formula; space group; system; method; remark; result; experiment
orthorhombic GaAlNAs; No. 25; -; GGA-PBEsol; -; lowest optical phonon at the zone centre (negative if imaginary) 117.9 cm⁻¹; -
rhombohedral Ni2PtTeO6; No. 146; -; GGA-PBE; -; lowest optical phonon at the zone centre (negative if imaginary) 134.9 cm⁻¹; -
HfZr2TiO8; C222; +0.8% uniaxial strain along [001]; PET-OMat-S (machine-learned potential); -; lowest optical phonon at the zone centre (negative if imaginary) 100.6 cm⁻¹; -
trigonal ordered Cd0.5Zn0.5S0.5Se0.5; No. 156; pressure: 4 GPa; Stillinger-Weber (force field); -; lowest optical phonon at the zone centre (negative if imaginary) 58.02 cm⁻¹; -
ZrTiSi2; Pmmn; -; PET-OMat-S (machine-learned potential); -; lowest optical phonon at the zone centre (negative if imaginary) 43.70 cm⁻¹; -
CdZn2S2Te; Imm2; -; MACE-MPA-0 (machine-learned potential); -; lowest optical phonon at the zone centre (negative if imaginary) 39.05 cm⁻¹; -
trigonal PbZnSe2 (lead zinc selenide); No. 156; -; optB88-vdW; -; lowest optical phonon at the zone centre (negative if imaginary) 46.30 cm⁻¹; -
alpha-B; -; ε_[1-100] = -0.75%, uniaxial; r²SCAN; -; lowest optical phonon at the zone centre (negative if imaginary) 487.9 cm⁻¹; -
willemite-II Si3N4; No. 220; ε_[001] = -1%, uniaxial; GGA-PBE; -; "lowest optical phonon at the zone centre (negative if imaginary) 274.4 cm⁻¹; mean electronic relative permittivity 4.688; long-wavelength refractive index (mean over directions) 2.165; birefringence (extraordinary less ordinary index) -0.005"; "unstrained Si3N4 (amorphous): refractive index 2.05 (298 K); unstrained Si3N4 (phase not stated): electronic permittivity 4"
trigonal ZrTaN2 (zirconium tantalum nitride); No. 164; -; PET-OMat-S (machine-learned potential); -; lowest optical phonon at the zone centre (negative if imaginary) 120.6 cm⁻¹; -
Zn2SeTe; P3m1; +4.5% shear strain between [11-20] and [1-100]; GGA-PBE; -; lowest optical phonon at the zone centre (negative if imaginary) 43.94 cm⁻¹; -
hexagonal LaScO3 (lanthanum scandium oxide); No. 194; ε_[0001] = +3%, uniaxial; GGA-PBEsol; -; "lowest optical phonon at the zone centre (negative if imaginary) 74.34 cm⁻¹; mean electronic relative permittivity 4.477"; -
YScN2; C2/m; +0.8% uniaxial strain along [100]; GGA-PBEsol; -; lowest optical phonon at the zone centre (negative if imaginary) 111.0 cm⁻¹; -
hexagonal PbS (lead sulfide); No. 186; -; LDA; -; lowest optical phonon at the zone centre (negative if imaginary) 36.20 cm⁻¹; -
trigonal In2NP; No. 156; -; MACE-MPA-0 (machine-learned potential); -; lowest optical phonon at the zone centre (negative if imaginary) 62.49 cm⁻¹; -
orthorhombic Ti-W compound TiW; No. 65; under biaxial strain of +2% in the (001) plane; EAM (force field); -; lowest optical phonon at the zone centre (negative if imaginary) 96.72 cm⁻¹; -
trigonal ordered CdS0.5Te0.5; No. 156; +1.5% (0001) biaxial strain, out-of-plane dimension fixed; PET-OMAD-S (machine-learned potential); -; lowest optical phonon at the zone centre (negative if imaginary) 33.63 cm⁻¹; -
orthorhombic Pd-Ag-Sn compound Pd3Ag3Sn2; No. 25; -; MACE-MPA-0 (machine-learned potential); -; lowest optical phonon at the zone centre (negative if imaginary) 55.01 cm⁻¹; -
BaCaRu2O6; Imm2; -; MACE-MPA-0 (machine-learned potential); -; lowest optical phonon at the zone centre (negative if imaginary) -81.91 cm⁻¹; -
monoclinic ordered InGa0.5Al0.5Se3; No. 8; -; MACE-MPA-0 (machine-learned potential); -; lowest optical phonon at the zone centre (negative if imaginary) 38.23 cm⁻¹; -
SiGe; Amm2; -; Tersoff (force field); -; lowest optical phonon at the zone centre (negative if imaginary) 124.1 cm⁻¹; -
monoclinic Na2CoGaO4 (sodium cobalt gallium oxide); No. 12; ε_[010] = +2.4%, uniaxial; r²SCAN; -; lowest optical phonon at the zone centre (negative if imaginary) 181.3 cm⁻¹; -
cubic PtPdSi (platinum palladium silicide); No. 216; -; GGA-PBEsol; -; lowest optical phonon at the zone centre (negative if imaginary) 176.9 cm⁻¹; -
tetragonal Sn2CGe; No. 115; pressure: 6 GPa; LDA; -; lowest optical phonon at the zone centre (negative if imaginary) 76.30 cm⁻¹; -
orthorhombic ordered InCl0.5I0.5; No. 38; -; r2SCAN+rVV10; -; lowest optical phonon at the zone centre (negative if imaginary) -33.08 cm⁻¹; -
MnFeCo2Ni4; Pmm2; -; MEAM (force field); -; lowest optical phonon at the zone centre (negative if imaginary) 139.7 cm⁻¹; -
rhombohedral Sc-Mn-Ni-In compound ScMnNi4In2; No. 166; -; MACE-MPA-0 (machine-learned potential); -; lowest optical phonon at the zone centre (negative if imaginary) 69.99 cm⁻¹; -
rhombohedral Au4C3 (gold carbide); No. 166; -; PET-OMat-S (machine-learned potential); doubtful: it relaxed to a cell whose proportions differ from the given one's by over 8%; lowest optical phonon at the zone centre (negative if imaginary) -63.72 cm⁻¹; -
h-ScN; -; -; GGA-PBE; -; lowest optical phonon at the zone centre (negative if imaginary) 225.1 cm⁻¹; -
rhombohedral ordered ScIn0.5Ga0.5O3; No. 146; -; GGA-PBE; -; lowest optical phonon at the zone centre (negative if imaginary) 152.7 cm⁻¹; -
cubic PbF2; -; -; GGA-PBE; -; lowest optical phonon at the zone centre (negative if imaginary) 97.08 cm⁻¹; -
monoclinic TaSbO5; No. 6; -; GGA-PBE; -; "lowest optical phonon at the zone centre (negative if imaginary) 57.77 cm⁻¹; mean electronic relative permittivity 4.745; long-wavelength refractive index (mean over directions) 2.178"; -